crystal & system & theory & remark & initial-state Zn 1s binding-energy shift (relative to its element's mean in the defect-free film) [eV] & initial-state Zn 1s binding-energy shift (relative to the same atom without the defect) [eV] \\
\hline
a-GaZnO (Ga:Zn = 1:1) & Zn atom (with a share of the trapped electrons; neighbours O at 1.90 and 2.09 Å; nearest metal Zn at 2.62 Å; 1.56 Å from the defect) at an O vacancy (charge 0; the missing O was bonded to 1 Ga and 3 Zn; nearest metals Zn at 1.6 Å, Zn at 1.6 Å, Zn at 1.9 Å, Ga at 2.2 Å and Ga at 3.2 Å) & r²SCAN & not checked against measurements; a learned potential made the glass; with the core hole its sign may differ & 1.20 & 0.58 \\
a-GaZnO (Ga:Zn = 1:5) & Zn atom (bonded to 5 O; 3.06 Å from the defect) at interstitial H (charge -1; as a hydroxyl; nearest metals Zn at 2.3 Å, Zn at 2.3 Å, Zn at 2.4 Å, Zn at 2.6 Å and Zn at 2.9 Å) & r²SCAN & not checked against measurements; a learned potential made the glass; it may ionize in a larger cell; metals trap two of the electrons, and in HSE06 such forms are almost never as stable as charge +1; includes a lasting rearrangement of the glass; without the cell's charged background, about 0.2 eV higher per unit of positive charge; with the core hole its sign may differ & -0.03 & 0.01 \\
a-InZnO (In:Zn = 1:2) & Zn atom (bonded to 4 O; 2.95 Å from the defect) at an O vacancy with one H 2.9 Å away (charge -1; as H on metal; the missing O was bonded to 4 Zn; the metals nearest to the vacant site are Zn at 1.5 Å, Zn at 1.6 Å, Zn at 1.8 Å, Zn at 2.3 Å and Zn at 3.2 Å) & r²SCAN & not checked against measurements; a learned potential made the glass; it may ionize in a larger cell; metals trap two of the electrons, and in HSE06 such forms are almost never as stable as charge +1; without the cell's charged background, about 0.2 eV higher per unit of positive charge; with the core hole its sign may differ & -0.38 & -0.12 \\
a-InZnO (In:Zn = 2:1) & Zn atom (neighbours O at 1.88, 1.91, 2.03 and 2.17 Å; nearest metal In at 3.05 Å; 3.6 Å from the defect) at an O vacancy (charge +2; the missing O was bonded to 3 In; nearest metals In at 2.1 Å, In at 2.5 Å, In at 2.8 Å, Zn at 3.0 Å and Zn at 3.3 Å) & r²SCAN & not checked against measurements; a learned potential made the glass; includes a lasting rearrangement of the glass; without the cell's charged background, about 0.2 eV higher per unit of positive charge; with the core hole its sign may differ & 0.04 & -0.31 \\
a-InZnO (In:Zn = 1:5) & Zn atom (bonded to 4 O; 3.30 Å from the defect) at interstitial H (charge +1; as a hydroxyl; nearest metals Zn at 2.3 Å, Zn at 2.4 Å, Zn at 2.8 Å, Zn at 2.8 Å and Zn at 2.8 Å) & r²SCAN & not checked against measurements; a learned potential made the glass; without the cell's charged background, about 0.2 eV higher per unit of positive charge; with the core hole its sign may differ & 0.28 & 0.09 \\
a-GaZnO (Ga:Zn = 1:2) & Zn atom (bonded to 3 O; to 4 O without the defect; 2.18 Å from the defect) at an O vacancy (charge 0; the missing O was bonded to 1 Ga and 3 Zn; nearest metals Zn at 1.5 Å, Ga at 1.7 Å, Zn at 2.2 Å, Zn at 2.2 Å and Zn at 3.3 Å) & r²SCAN & not checked against measurements; a learned potential made the glass; with the core hole its sign may differ & 0.37 & 0.68 \\
a-GaZnO (Ga:Zn = 2:1) & Zn atom (bonded to 3 O and 1 H; to 4 O without the defect; 1.75 Å from the defect) at an O vacancy holding one H (charge -1; as H on metal; the missing O was bonded to 2 Ga and 1 Zn; nearest metals Ga at 1.6 Å, Zn at 1.8 Å, Ga at 3.1 Å, Zn at 3.4 Å and Ga at 3.5 Å) & r²SCAN & not checked against measurements; a learned potential made the glass; metals trap two of the electrons; without the cell's charged background, about 0.2 eV higher per unit of positive charge; with the core hole its sign may differ & 0.18 & 0.64 \\
amorphous In-Ga-Zn-O (In:Ga:Zn = 2:1:3) & Zn atom (bonded to 4 O; 3.95 Å from the defect) at an O vacancy holding one H (charge +1; as H on metal; the missing O was bonded to 3 In; nearest metals In at 2.1 Å, In at 2.2 Å, In at 2.6 Å, Ga at 2.7 Å and Ga at 3.2 Å) & r²SCAN & not checked against measurements; a learned potential made the glass; without the cell's charged background, about 0.2 eV higher per unit of positive charge; with the core hole its sign may differ & 0.03 & 0.03 \\
amorphous In-Zn oxide (In:Zn = 1:3) & Zn atom (bonded to 4 O; 3.12 Å from the defect) at interstitial H (charge -1; as a hydroxyl; nearest metals Zn at 2.5 Å, Zn at 2.6 Å, Zn at 2.7 Å, Zn at 2.7 Å and In at 2.9 Å) & r²SCAN & not checked against measurements; a learned potential made the glass; it may ionize in a larger cell; metals trap two of the electrons, and in HSE06 such forms are almost never as stable as charge +1; includes a lasting rearrangement of the glass; without the cell's charged background, about 0.2 eV higher per unit of positive charge; with the core hole its sign may differ & -0.28 & 0.05 \\
amorphous In-Ga-Zn-O (In:Ga:Zn = 1:4:1) & Zn atom (bonded to 4 O; 3.37 Å from the defect) at interstitial H (charge +1; as a hydroxyl; nearest metals Ga at 2.4 Å, Zn at 2.5 Å, In at 2.6 Å, In at 2.8 Å and Zn at 3.4 Å) & r²SCAN & not checked against measurements; a learned potential made the glass; without the cell's charged background, about 0.2 eV higher per unit of positive charge; with the core hole its sign may differ & 0.41 & 0.13 \\
amorphous In-Ga-Zn-O (In:Ga:Zn = 5:1:6) & Zn atom (bonded to 4 O; to 5 O without the defect; 2.26 Å from the defect) at interstitial H (charge -1; as a hydroxyl; nearest metals Zn at 2.3 Å, In at 2.5 Å, Ga at 2.8 Å, In at 3.0 Å and Zn at 3.2 Å) & r²SCAN & not checked against measurements; a learned potential made the glass; it may ionize in a larger cell; metals trap two of the electrons, and in HSE06 such forms are almost never as stable as charge +1; includes a lasting rearrangement of the glass; without the cell's charged background, about 0.2 eV higher per unit of positive charge; with the core hole its sign may differ & -0.19 & -0.41 \\
amorphous Ga-Zn oxide (Ga:Zn = 5:1) & Zn atom (with a share of the trapped electrons; neighbours O at 1.94, 2.05 and 2.31 Å; nearest metal Ga at 2.49 Å; 3.03 Å from the defect) at interstitial H (charge -1; as a hydroxyl; nearest metals Ga at 2.4 Å, Ga at 2.5 Å, Ga at 2.5 Å, Ga at 2.6 Å and Zn at 2.6 Å) & r²SCAN & not checked against measurements; a learned potential made the glass; metals trap two of the electrons; includes a lasting rearrangement of the glass; without the cell's charged background, about 0.2 eV higher per unit of positive charge; with the core hole its sign may differ & 0.56 & 0.65 \\